Calculations on LaMoO3 (space group Pnma) (temperature: 300) with Boltzmann equation in r2SCAN+U yield a mean relative phonon linewidth at 300 K (BTE, r2SCAN+U) of 2.20 % and a wave-like tunneling fraction of the lattice thermal conductivity at 300 K from the Boltzmann transport equation with r2SCAN+U of 7.00 %.